According to HSE06 ΔSCF on r2SCAN+rVV10 geometries, a surface Al atom (bonded to F and 4 O, and to N of the adsorbate; 1.7 Å below the adsorbate-free surface's top heavy atom) beside intact adsorbed pyridine on amorphous Al2O3 with 7.2 F per nm² (coverage 0.90 per nm²) (remark: its lab check passed, but had no case like this; one small patch, and a learned potential made the glass; the surface is metastable, as it has a lower form) has a ΔBE(Al 2p3/2) vs. the substrate peak of 0.32 eV.
According to r2SCAN with semicore states, an O atom (bonded to 1 In, 2 Ga and 1 Zn at 1.86 to 2.20 Å) in amorphous In-Ga-Zn oxide (In:Ga:Zn = 1:3:2) (defect-free, quenched sample 2) (remark: such values missed their lab check; a learned potential made the glass) has a ¹⁷O quadrupole coupling C_Q (eQV_zz/h) of -3.25 MHz.
According to RPBE//rev-vdW-DF2, the reaction Ni(tmeda)Cl* + AlH(CH3)2Cl* → Ni(tmeda)(CH3)Cl* + AlH(CH3)Cl* on Al/Ni-terminated NiAl(110) (tmeda: tetramethylethylenediamine) (remark: this method puts whole depositions too far uphill; a bond is so stretched that an adsorbate may be little more than its pieces) has a reaction energy for separately adsorbed reactants and products of 0.12 eV.
At the r2SCAN+rVV10 level, Hf(OEt)4 adsorbed on amorphous SiO2 with 4.1 F per nm² (coverage 0.69 per nm², intact) (remark: one small patch, and a learned potential made the glass; the surface is metastable, as it has a lower form) shows a Bader net charge on the adsorbed molecule or its fragments of 0.03 e and a VL shift upon adsorption of -0.94 eV.
At the DFT (r2SCAN) level, an O atom (bonded to 2 Ga and 1 Zn; 3.57 Å from the defect) at interstitial H (charge -1; as a hydroxyl; nearest metals Zn at 2.5 Å, Ga at 2.7 Å, Zn at 2.7 Å, In at 2.8 Å and Zn at 2.8 Å) in non-crystalline InGaZnO₄ (remark: not checked against measurements; a learned potential made the glass; metals trap two of the electrons, and in HSE06 such forms are almost never as stable as charge +1; includes a lasting rearrangement of the glass; without the cell's charged background, about 0.2 eV higher per unit of positive charge; with the core hole its sign may differ) shows a ΔEB(O 1s, initial state) with respect to the pristine-film O average of -0.19 eV and an O 1s binding energy shift in the initial-state approximation, relative to the same atom without the defect of 0.14 eV.
At the scalar-relativistic CCSD(T) level, a two-atom system of uncharged Al and Hg in free space (lowest electronic state found, relative to the separate atoms) (remark: not checked against measurements) shows an interaction potential at an internuclear distance of 1.2 Å of 55.37 eV, an interaction potential at an internuclear distance of 1.3 Å of 36.61 eV, an interaction potential at an internuclear distance of 1.4 Å of 24.45 eV, an interaction potential at an internuclear distance of 1.5 Å of 16.43 eV, an interaction potential at an internuclear distance of 1.6 Å of 11.04 eV and an interaction potential at an internuclear distance of 1.8 Å of 4.874 eV.
At the r2SCAN-D4/SMD//B3LYP-D4 level, Si–N bond cleavage by aqueous HF₂⁻ in the silicon nitride cluster model Si(OH)₃-NHSi(OH)₃ (3 further explicit waters, etchant at 1 mol/L, associative path) (remark: this method missed its lab check) shows a ΔG of the reactant complex vs. separated reactants (25 °C) of -11.1 kJ mol⁻¹, a relative Gibbs energy of TS1 (Si-F formation, 25 °C, separated reactants taken as zero) of 31.7 kJ mol⁻¹, a free energy of the adduct intermediate relative to the isolated reactants at 25 °C of -24.5 kJ mol⁻¹, a ΔG of TS2 vs. separated reactants (Si–N cleavage, 25 °C) of -14.4 kJ mol⁻¹ and a relative Gibbs energy of the post-reaction complex (25 °C, separated reactants as zero) of -57.1 kJ mol⁻¹.
At the RPBE ΔSCF on r2SCAN+rVV10 geometries level, a surface Si atom (bonded to 4 Ni and Si, and to Si of the adsorbate; 0.1 Å above the adsorbate-free surface's top heavy atom) beside intact adsorbed SiCl4 on pristine NiSi(010) in the Pnma setting with b as the smallest lattice parameter (coverage 0.89 per nm²) (remark: its lab check passed, but had no case like this; the thin slab distorts; the surface is metastable, as it has a lower form; at best metastable, as a reacted form is lower) shows a Si 2p3/2 binding energy (referenced to the Fermi level, calibrated to one measured line) of 99.37 eV and a ΔBE(Si 2p3/2) vs. the substrate peak of -0.30 eV.
According to RPBE//PBE0-D3(BJ), the gas-phase reaction Ir(MeCp)(chd) → Ir(MeCp) + chd (chd: 1,3-cyclohexadiene) (remark: not checked against measurements) has a 298 K enthalpy of reaction of 382.7 kJ mol⁻¹.
According to RPBE//rev-vdW-DF2, the reaction Cu(P(CH3)3)(Cp)* + H* → Cu(P(CH3)3)* + CpH* on Al-terminated θ-CuAl2(001) (remark: only an estimate, as no saddle converged) has a reaction barrier referenced to the separately adsorbed reactants of 0.32 eV.
At the r2SCAN+rVV10 level, single Mn atom on freestanding pristine monolayer GaSe (where it lands, in a periodic sheet of 64 atoms) shows a HOMO energy referenced to vacuum at the atom-bearing face of -4.96 eV and a lowest unoccupied level relative to vacuum on the atom side of -4.19 eV.
At the r2SCAN+rVV10 level, HfO₂ in the centrosymmetric orthorhombic Pbcn structure with aluminum substituting for 6.25% of the cations and fluorine for 3.12% of the anions (stress-free, one quasi-random Hf30Al2O62F2 cell) shows an effective coordination number of F of 2.8 and a mean bond length of fluorine atoms of 2.193 Å.
At the B3LYP-D4/C-PCM with 12 explicit outer waters level, [RuO₂(H₂O)₄]2+ (solvent: water) (octahedral, triplet) shows a ⟨r(Ru–O_oxo)⟩ of 1.704 Å, an average Ru–Ow bond distance of 2.100 Å, a ⟨nHB⟩ donated to outer-shell waters of 8 and an avg. no. of H-bonds accepted from outer H₂O of 1.
At the DFT (LDA) level, polar orthorhombic (Pca2_1) HfO₂, Zr on 50% of cation sites, dopants filling adjacent cation planes in turn, planes normal to the polar phase's c axis (stress-free, Hf16Zr16O64 cell) (remark: not checked against measurements) shows a mean high-frequency relative permittivity of 5.33.
According to r2SCAN+rVV10 with HSE06 band edges + a hydrogenic model with r2SCAN's band mass, a lanthanum-for-germanium substitution in Ge₄Se₃S [P1̄] (an ordered alloy, on the 2i site with 1 S + 2 Se neighbours at a mean 2.53 Å) (remark: less sure for a partly filled d or f shell; this method missed its lab check) has a (1+/0) defect level above the top of the valence band of 1.44 eV and a (1+/0) defect level below the bottom of the conduction band of 0.01 eV.
According to ωB97M-V/SMD//B3LYP-D4, TS2 of the aqueous SiF₃-N(SiH₃)₂ + H2O reaction assisted by H₃PO₄ (Si–N cleavage, cluster model of SiN_x) (3 further explicit waters, etchant at 1 mol/L, associative path; at this point: 2 H transfers) has a Si(central)–N(leaving) Wiberg index of 0.73, a partial charge on the central Si from IAO population analysis of 1.97 e and an IAO partial charge of the leaving nitrogen atom of -1.33 e.
According to ωB97X-D3(BJ), the reactant complex of the gas-phase oxidative addition Rh(C2H4)Cp + SiH2Cl2 → RhH(SiHCl2)(C2H4)Cp (singlet) has a Si-H internuclear distance for the bond broken in going from reactants to products of 1.47 Å, a Si-H MBO (bond broken on reaction) of 0.93, a distance between the Rh and Si atoms that become bonded in the reaction of 2.75 Å, a MBO(Rh–Si) for the bond formed during the reaction of 0.30, a distance between the Rh and H atoms that become bonded in the reaction of 3.09 Å and a MBO(Rh–H) for the bond formed during the reaction of 0.00.
At the B3LYP-D4/C-PCM level, the second transition state in the aqueous cleavage of the Ge-F bond of Ge(OH)3-F by HCl (3 further explicit waters, etchant at 1 mol/L, its parts already together, associative path; at this point: Ge-F breaks and H transfer) shows a Ge–F distance to the leaving group of 2.328 Å and an abs(ν_imag) of 159 1/cm.
According to rev-vdW-DF2, CHCHCHCCH* on Si-terminated IrSi(011) (setting with b < a < c) (remark: this method missed its lab check) has a formation energy ΔEf with respect to gaseous CH₄ and H₂ of 5.71 eV.
At the PBEsol on rescaled r2SCAN geometries level, hydrogen trapped by the nitrogen vacancy in Nb₂N [P3̄1m] (the lowest of the inequivalent N sites) (remark: not checked against measurements) shows a base-10 logarithm of the number of vacancies per host atom needed to bind half of the hydrogen atoms at 100 °C of -8.5, a base-10 logarithm of the number of vacancies per host atom needed to bind half of the hydrogen atoms at 400 °C of -4.9 and a base-10 logarithm of the number of vacancies per host atom needed to bind half of the hydrogen atoms at 800 °C of -3.3.
According to ωB97M-V//ωB97X-D3(BJ), the unimolecular dissociation pathway TaF₃(OH)⁻ → OH⁻ + TaF₃ in vacuum (remark: not checked against measurements) has a dissociation energy (T = 0 K) of 4.50 eV.
According to binary-encounter-Bethe (BEB) theory on Hartree-Fock orbitals with an ωB97M-V threshold, gaseous SiH3(OH) (name: silanol) (remark: not checked against measurements) has an electron collisional ionisation rate coefficient in a Maxwellian plasma with kT_e = 2 eV of 7.6e-17 m³/s, an electron collisional ionisation rate coefficient in a Maxwellian plasma with kT_e = 3 eV of 8e-16 m³/s, an electron collisional ionisation rate coefficient in a Maxwellian plasma with kT_e = 5 eV of 6.3e-15 m³/s and an electron collisional ionisation rate coefficient in a Maxwellian plasma with kT_e = 10 eV of 3.7e-14 m³/s.
At the ωB97M-V/C-PCM//B3LYP-D4 level, the reaction of HCl(aq) with the low-k SiOCH model cluster Si(CH₃)₃-OSiH₃ that cleaves the Si–O bond (3 further explicit waters, etchant at 1 mol/L, its parts already together, direct path with no adduct) (remark: this method missed its lab check; the change with temperature is unreliable) shows a log10 of the per-bond transition state theory rate in s⁻¹ at 80 °C with 1 M preformed etchant complex of -1.2.
At the r2SCAN+rVV10 level, an S atom (in C2H5S; bonded to C, and to 2 Ga of the surface) of reacted EtSH (split into C2H5S (on Ga) and H (on O)) on clean β-Ga₂O₃(010) surface (coverage 0.73 per nm²) (remark: the surface is metastable, as it has a lower form; other products may be lower) shows an interatomic distance between bonded S and C atoms of 1.84 Å, a shortest S–Ga_surf bond distance of 2.33 Å, a d_max(S–Ga_surf) of 2.38 Å and a vertical offset Δz from the highest non-H atom of the pre-adsorption surface of 1.6 Å.